{"compound": "KPb5F11", "space_group": "#38", "method": "HSE", "calculated band gap [eV]": 4.56}
{"compound": "Pt8Ga3Ge", "space_group": "Pm", "method": "r²SCAN", "formation energy [eV per atom]": -0.52}
{"compound": "Li2MgPd3In2", "space_group": "#25", "method": "the learned potential PET-MAD, at its own relaxed structure and not DFT's", "volume, as a learned potential alone relaxes it [Å³ per atom]": 16.43, "formation energy, as a learned potential alone relaxes it [eV per atom]": -0.573, "energy above rivals, as a learned potential alone relaxes it [meV per atom]": 39}
{"compound": "VSbO4", "space_group": "#65", "system": "start: HSE06", "method": "DFT (HSE06)", "band gap of the HSE06 run from which G0W0 starts [eV]": 2.60}
{"compound": "AgFeCl6", "space_group": "#146", "method": "r²SCAN0", "band gap by r2SCAN0 [eV]": 2.49}
{"compound": "Ta4Co2Cu3Al3", "space_group": "#38", "method": "GGA-PBE", "formation energy [eV per atom]": -0.25}
{"compound": "K3Fe2Cl9", "space_group": "#8", "method": "r²SCAN+U+rVV10", "density [g/cm³]": 2.64, "energy above competing phases [meV/atom]": -4}
{"compound": "ReB4", "space_group": "#194", "method": "r²SCAN", "bulk modulus [GPa]": 323}
{"compound": "CaO2", "space_group": "#14", "method": "r²SCAN", "volume [Å³ per atom]": 12.5}
{"compound": "LiV3S4", "space_group": "#164", "method": "r²SCAN", "largest atomic moment [μB]": 2.15, "magnetisation [T]": 0.00, "size of the spin polarisation at Fermi level [%]": 0.0}
{"compound": "BaSn2P2", "space_group": "#194", "system": "non-spin-polarized", "method": "r²SCAN", "formation energy [eV per atom]": -0.57}
{"compound": "La3AsO6", "space_group": "P1", "method": "r²SCAN", "formation energy [eV per atom]": -3.10}
{"compound": "Te2S3Br2", "space_group": "C2", "method": "r²SCAN+D4", "net magnetic moment [μB per atom]": 0.00}
{"compound": "MnCl3", "space_group": "#148", "method": "r²SCAN+U", "formation energy [eV per atom]": -1.17}
{"compound": "LiMnO(AsO4)", "space_group": "P-1", "method": "r²SCAN+U+rVV10", "volume [Å³ per atom]": 10.2}
{"compound": "ZrGa3", "space_group": "P63/mmc", "method": "r²SCAN", "density [g/cm³]": 7.14, "cohesive energy [eV/atom]": 3.96, "states at Fermi level [per eV per atom]": 0.34}
{"compound": "Sr2AsF", "space_group": "#59", "method": "r²SCAN", "density [g/cm³]": 4.18, "energy above competing phases [meV/atom]": 33, "cohesive energy [eV/atom]": 4.23}
{"compound": "Na3VCl6", "space_group": "P21/c", "method": "r²SCAN+U", "density [g/cm³]": 2.45, "energy above competing phases [meV/atom]": 8}
{"compound": "BaMnBiAs", "space_group": "I4/mmm", "method": "r²SCAN", "formation energy [eV per atom]": -0.88}
{"compound": "MnCuSb6Te2", "space_group": "P-3m1", "method": "GGA-PBE", "volume [Å³ per atom]": 31.2}
{"compound": "BaH2BO3(OH)", "space_group": "#4", "method": "r²SCAN+rVV10", "net magnetic moment [μB per atom]": 0.00}
{"compound": "TaH2", "space_group": "#225", "method": "r²SCAN", "shear modulus [GPa]": 77, "Young's modulus [GPa]": 206}
{"compound": "NiMn2O4", "space_group": "#36", "method": "r²SCAN+U", "density [g/cm³]": 5.75, "energy above competing phases [meV/atom]": 80}
{"compound": "MnGeF8", "space_group": "#44", "system": "element: Li", "method": "r²SCAN+U", "mean binding energy of Li in the voids [eV per atom]": 5.85, "mean voltage on filling with Li [V]": 5.85, "swelling on filling with Li [%]": 14.0, "Li atoms taken up per formula unit": 1, "energy above rivals once filled with Li [meV per atom]": 36}
{"compound": "Pt4SbTe3Cl", "space_group": "R-3m", "method": "r²SCAN", "net magnetic moment [μB per atom]": 0.00}
{"compound": "Hf3Zr3Al4", "space_group": "#65", "method": "r²SCAN", "volume [Å³ per atom]": 20.0}
{"compound": "Li13Cu2N5", "space_group": "P6/mmm", "method": "r²SCAN", "density [g/cm³]": 2.21, "energy above competing phases [meV/atom]": 7, "cohesive energy [eV/atom]": 3.04}
{"compound": "Ti2VTe", "space_group": "P42/mmc", "method": "GGA-PBE", "density [g/cm³]": 6.89, "energy above competing phases [meV/atom]": 134, "cohesive energy [eV/atom]": 4.84, "states at Fermi level [per eV per atom]": 1.39}
{"compound": "AgLaO2", "space_group": "R-3m", "method": "GGA-PBEsol", "formation energy [eV per atom]": -2.20}
{"compound": "LiRhSi2O6", "space_group": "C2/c", "method": "r²SCAN", "net magnetic moment [μB per atom]": 0.00}
{"compound": "KCr3O6", "space_group": "#12", "method": "r²SCAN+U", "formation energy [eV per atom]": -2.17}
{"compound": "CuSi2P3", "space_group": "#144", "method": "r²SCAN", "volume [Å³ per atom]": 17.8}